{"compound": "rhombohedral Sb2SiTe4", "space_group": "#166", "system": "R-3m ordering, 20% unlike pairs", "method": "PET-OMAD-S (machine-learned potential)", "remark": "doubtful: it includes the strain energy of another functional's geometry", "energy relative to the R-3m order with 40% unlike pairs [meV/atom]": 0.964}
{"compound": "rhombohedral Bi2GeTe4", "space_group": "#160", "system": "R3m ordering, 30% unlike pairs", "method": "PET-MAD-S 1.6 (machine-learned potential)", "remark": "doubtful: it includes the strain energy of another functional's geometry", "energy relative to the R-3m order with 40% unlike pairs [meV/atom]": 7.548}